Simulation summary

According to r²SCAN, Hf4Pd3SrO12 in Im-3 has an electron density of states mass of 3.1 m_e, an effective density of conduction states at 300 K of 1.4e+20 per cm³, a distance to the next conduction band of 0.00 eV, a hole mass of 7.3 m_e, a hole density of states mass of 12 m_e and an effective density of valence states at 300 K of 1.1e+21 per cm³.
At the r²SCAN level, FeMo3B3 in Cmcm shows a magnetic moment of 0.24 μB per atom.